DFT results

DFT-PBEsol run on Sn4Pd in Ccce, #68, under uniaxial strain of -1% in the [001] direction finished: density of states within about 0.2 eV of the Fermi energy = 0.347 states/eV per atom, E_strain = 0.736 meV/atom, stress along the uniaxial loading direction (positive for tension) = -0.844 GPa
LAK run on cubic Laves phase V2Zr, (001) biaxial strain, ε = +1.2% finished: density of states within about 0.2 eV of the Fermi energy = 2.228 states/eV per atom
DFT-r2SCAN run on B2 AlRu in Pm-3m, #221, +2.4% biaxial (001) strain at constant perpendicular cell length finished: density of states within about 0.2 eV of the Fermi energy = 0.802 states/eV per atom, average vF = 5.492 10⁵ m/s, E_strain = 21.73 meV/atom, mean in-plane stress σ∥ (positive = tensile) = 10.70 GPa
rev-vdW-DF2 run on PbCoH3 in Cmcm, #63, at p = 4 GPa finished: density of states within about 0.2 eV of the Fermi energy = 0.418 states/eV per atom
DFT-PBE run on NbTaTe5 in Pm, #6, at p = 4 GPa (remark: doubtful) finished: density of states within about 0.2 eV of the Fermi energy = 0.651 states/eV per atom
vdW-DF-cx run on TaSbS5 in Amm2, #38 (remark: doubtful) finished: density of states within about 0.2 eV of the Fermi energy = 0.269 states/eV per atom
DFT-PBE run on ordered Hf0.5Ti0.5Si2 in Amm2, #38, under uniaxial strain of +2% in the [100] direction finished: density of states within about 0.2 eV of the Fermi energy = 0.241 states/eV per atom
DFT-r2SCAN run on ordered In0.5Al0.5Sb0.5As1.5 in Imm2, #44 finished: density of states within about 0.2 eV of the Fermi energy = 0.216 states/eV per atom
DFT-PBEsol run on BC8 Ge finished: density of states within about 0.2 eV of the Fermi energy = 0.220 states/eV per atom
DFT (LDA) run on Al2YTiO6 in P-3m1, #164 (remark: doubtful: the average over energy may be far from the value at the Fermi level itself, and can even change the other way) finished: density of states within about 0.2 eV of the Fermi energy = 0.327 states/eV per atom
DFT-PBEsol run on AlAgPdTi in F-43m, #216, same cell size and shape as TiPdAgGa finished: density of states within about 0.2 eV of the Fermi energy = 0.534 states/eV per atom, average vF = 2.410 10⁵ m/s
DFT-r2SCAN run on BiCuTe2 in R3m, #160 finished: density of states within about 0.2 eV of the Fermi energy = 0.353 states/eV per atom, average vF = 4.140 10⁵ m/s